We ran r²SCAN+rVV10 on the (1 1 -1) face of Cu2InAlSeS3 (space group P1) and found that its surface formation energy is 0.68 J/m².
When the (1 0 0) face of orthorhombic GeTe is calculated with r²SCAN+rVV10, the surface formation energy is 0.27 J/m².
We ran DFT (r2SCAN) on the (0 0 1) face of Mn4GeSi3 (space group P21) and found that its surface formation energy is 1.48 J/m².
When the (1 0 3) face of Sr2BiF2 (space group I4/mmm) is calculated with r²SCAN+rVV10, the surface formation energy is 0.64 J/m².
We ran DFT (r2SCAN) on the (1 0 1) face of byströmite (MgSb2O6) and found that its surface formation energy is 1.60 J/m².
When the (1 1 0) face of Tl2Sb2O(PO4)2 (space group P-1) is calculated with DFT (r2SCAN), the surface formation energy is 0.07 J/m².
We ran DFT (r2SCAN) on the (1 1 6) face of Li2Ti3Pd2AuIn3 (space group I-4m2) and found that its surface formation energy is 1.61 J/m².
We ran DFT (PBEsol) on the (2 1 0) face of HoScZn (space group Pnma) and found that its surface formation energy is 1.32 J/m².
When the (100) surface of Ru3RhSi4 (space group Im-3m) is calculated with DFT (r2SCAN), the surface formation energy is 1.20 J/m².
When the (0 1 -1) face of AgAuInGaTe3Se (space group P1) is calculated with DFT (r2SCAN), the surface formation energy is 0.23 J/m².
We ran r²SCAN+rVV10 on the (203) surface of ScIn4S7 (space group C2/m) and found that its surface formation energy is 0.46 J/m².
When the (1 0 0) face of NaLi3Be2F8 (space group Pmma) is calculated with DFT (r2SCAN), the surface formation energy is 0.47 J/m².